DFT results

formula; system; method; remark; ¹⁷O C_Q [MHz]; η_Q
reduced-density amorphous InGaZnO₄ (ρ = 4.75 g cm⁻³); "O atom (bonded to 1 In, 1 Ga and 1 Zn; 3.70 Å from the defect) at interstitial H (charge +1; as a hydroxyl; nearest metals Ga at 2.2 Å, Zn at 2.3 Å, Zn at 2.4 Å, In at 3.1 Å and Ga at 3.1 Å)"; DFT-r2SCAN; "such values missed their lab check; a learned potential made the glass; includes a lasting rearrangement of the glass"; 5.53; 0.27